First-principles data

orthorhombic SiS2, B_{Si} center | r2SCAN+rVV10, against HSE06's band edges | donor CTL below the CB minimum 3.73 eV | acceptor transition level of the dopant relative to the valence-band maximum 1.27 eV | trap depth of the deepest defect level, relative to the nearest band edge 1.27 eV
LuCdAsSe (space group P63mc) | r2SCAN+rVV10 | density 7.21 g/cc | energy relative to competing phases 33 meV/atom | cohesive energy (E_coh) 4.11 eV atom⁻¹
Cs3HI2 (space group Amm2) | r2SCAN+rVV10 | electron density-of-states effective mass 0.65 m_e | density of states effective mass of holes mdh 10.46 m_e | minimum energy separation to the next conduction band for states near the CBM 0.47 eV | lightest principal electron mass 0.57 m_e | maximum directional electron effective mass 0.94 m_e | energy separation between the CBM and the opposite-spin conduction band edge 0.00 eV
Hg2ZnMnTe4 (space group I-42m) | r2SCAN+rVV10 | magnetic moment 0.0 μB/atom
LiBeGa4SbAs4 (space group I-4) | HSEsol | cell volume per atom 21 Å³ per atom
In (space group P-6m2) | r2SCAN+rVV10 | magnetic moment 0.0 μB/atom
FeCo2Ge2As4(0 1 1) (space group P21/c), NM calculation | DFT (r2SCAN) | specific surface energy 1.2 J/m^2
TiPtSi (space group F-43m) | r2SCAN+rVV10 | cell volume per atom 17 Å³ per atom